Computed values

r2SCAN+rVV10 predicts that a free-standing (-101) slab of monoclinic (P21/c) Hf₀.₅Zr₀.₅O₂ with 8 cation layers (Hf/Zr in alternate layers, double-sided adsorption, 4 H₂O per side, cell area 35 Å²) (remark: not checked against measurements) has an effective coordination number (ECN) in cation layer 1 from the surface, top and bottom averaged of 6.6, an effective coordination number (ECN) in cation layer 2 from the surface, top and bottom averaged of 6.7, an effective coordination number (ECN) in cation layer 3 from the surface, top and bottom averaged of 6.7 and an effective coordination number (ECN) in cation layer 4 from the surface, top and bottom averaged of 6.7.

optB88-vdW//rev-vdW-DF2 gives (CH₃)₂NNH₂ on the (111) surface of rhodium precovered with 7.9 NH species per nm² (surface cell area 1.01 nm²) (remark: the same calculation in rev-vdW-DF2 missed its lab check on clean surfaces; it binds differently on the clean surface) a change in adsorption energy relative to the clean surface (positive = weaker binding) of 0.98 eV.

optB88-vdW//rev-vdW-DF2 gives CH₂C(CH)NCH adspecies on the Si termination of CoSi₂(111) (remark: the same calculation in rev-vdW-DF2 missed its lab check) an energy of formation from CH₄(g), NH₃(g) and H₂(g) of 5.13 eV.

PBE0-D3(BJ)//ωB97X-D3(BJ) gives the fragmentation of gaseous Fe(OH)₂ into Fe(OH) and OH⁻ upon electron capture (remark: not checked against measurements; a ground state's spin is unsure) a thermochemical threshold Eth(0 K) of 2.87 eV.